First-principles data

At the mBEEF level, silver incorporated on the scandium sublattice in wolframite-type O₄ScTa (#13) (25% Ag substitution) shows a net spin moment of the cell of 2 μB and a largest spin moment on one atom of 0.807 μB.
At the DFT (PBEsol) level, Pb substituting for Na (site 1 of 2) in Na4TlI5 (Immm) (1 in 12) shows a net spin moment of the cell of 1 μB and a largest spin moment on one atom of 0.321 μB.